| Crystal | Symmetry | Theory | Remark | Enthalpy of formation [eV/atom] |
|---|---|---|---|---|
| Na$_{3}$SmBr$_{6}$ | R$\bar{3}$ | MACE-MPA-0 (machine-learned potential) | - | -1.85 |
| Ca2PtSi | P21/m | DFT (PBEsol) | - | -0.77 |
| PtInF6 | C2/m | HSE06+D3(BJ) | doubtful: it includes the strain energy of another functional's geometry | -1.72 |
| Hf6InGaN | P3m1 | HSE06 hybrid DFT | doubtful: it includes the strain energy of another functional's geometry | -0.55 |